Simulation summary

1. LiAcO₂ (Cmcm): r2SCAN principal component of the electric field gradient at the lithium site -0.024 ×10²¹ V/m², electric field gradient asymmetry η at the lithium nucleus 0.61, abs(CQ) for Li 0.023 MHz, highest NQR transition frequency for Li 0.012 MHz, principal component of the electric field gradient at the actinium site -17.2 ×10²¹ V/m², electric field gradient asymmetry η at the actinium nucleus 0.77
2. Pd₂RuTe₆ (Pnnm): r²SCAN+rVV10 principal component of the electric field gradient at the palladium site -0.90 ×10²¹ V/m², electric field gradient asymmetry η at the palladium nucleus 0.36, abs(CQ) for Pd 14.3 MHz, highest NQR transition frequency for Pd 4.20 MHz, principal component of the electric field gradient at the ruthenium site -4.00 ×10²¹ V/m², electric field gradient asymmetry η at the ruthenium nucleus 0.10
3. ScRhGaAl4 (P4/mmm): r2SCAN principal component of the electric field gradient at the scandium site -1.25 ×10²¹ V/m², electric field gradient asymmetry η at the scandium nucleus 0.00, abs(CQ) for Sc 6.64 MHz, highest NQR transition frequency for Sc 1.42 MHz, principal component of the electric field gradient at the rhodium site 0.81 ×10²¹ V/m², electric field gradient asymmetry η at the rhodium nucleus 0.00
4. Ra₂LaCu₂TaO₈ (P4/mmm): r²SCAN+U principal component of the electric field gradient at the copper site -11.4 ×10²¹ V/m², electric field gradient asymmetry η at the copper nucleus 0.00, abs(CQ) for Cu 60.6 MHz, highest NQR transition frequency for Cu 30.3 MHz, principal component of the electric field gradient at the tantalum site -22.2 ×10²¹ V/m², electric field gradient asymmetry η at the tantalum nucleus 0.00